First-principles data

According to r2SCAN+rVV10, atomic H adsorbed on Si(111), with one H on each top Si atom (at an adsorbate coverage of 0.87 per square nanometre) (remark: at best metastable, as a reacted form is lower in r2SCAN+rVV10; a bond of the surface opens) has a change in vacuum level on adsorption of 0.04 eV and an absolute value of the Hirshfeld magnetic moment on the adsorbate of 0.04 Bohr magnetons.